| Formula | Functional | Remark | Result |
|---|---|---|---|
| TiP2S6 (100) on BaSb2O6 (10-12) | r2SCAN+rVV10 | - | work of separation 0.49 J m⁻²; shortest film–substrate distance 1.77 angstrom; dipole potential step across the interface 0.09 eV |
| P4/nmm PbClF(001) on F-43m SiC(110) | r2SCAN+rVV10 | - | work of separation 0.47 J m⁻²; shortest film–substrate distance 2.22 angstrom; dipole potential step across the interface -0.24 eV |
| YAg (100) on LaS (100) | r2SCAN+rVV10 | - | work of separation 1.35 J m⁻²; shortest film–substrate distance 2.73 angstrom; V_CPD 1.19 eV |
| CrB4 (101) on InN (10-10) | r2SCAN+rVV10 | this method failed a lab check: work of separation | work of separation 2.69 J m⁻² |